First-principles data

[rVV10] Bi4S3 in R-3m (remark: without LO-TO splitting): highest optical phonon frequency at Γ = 233 cm-1